DFT results

## Cd4Sb2Se (I4/mmm)
HSEsol+SOC results
density of states N(E) averaged over approximately EF ± 0.2 eV: 0.312 states/eV per atom

## SmSF (P4/nmm)
r2SCAN results
density of states N(E) averaged over approximately EF ± 0.2 eV: 0.779 states/eV per atom
electron spin polarization in an energy window around EF: 99.18 %
largest atomic spin magnetic moment: 4.973 μB

## Sc4GeTe3 (Pm-3m), +2% biaxial strain in the (001) plane
r2SCAN results
density: 5.227 g/cm3
average nearest-neighbor distance: 2.882 Å
shortest Ge nearest-neighbour distance: 2.882 Å
first-shell Ge bond distance (max.): 2.958 Å
strain perpendicular to the (001) plane: -0.627 %

## LiVOsSn (F-43m), on the lattice of LiNbOsSn
PBEsol results
calculated Eg (direct): 0.758 eV